Crystal  Symmetry  System  Method  Computed bandgap [eV]
Hg4SSe2Te  I-42m  -  revPBE0  0.28
Sc4NiIn3  P4/mmm  spins ferromagnetic  PBEsol  0.00